Simulation summary

HSE06 hybrid DFT predicts that the neutral Hg vacancy (site 2 of 3) in Hg3Zn3Se2Te4 (#25) (24-atom cell, from the pure elements) has a defect formation energy of 1.19 eV.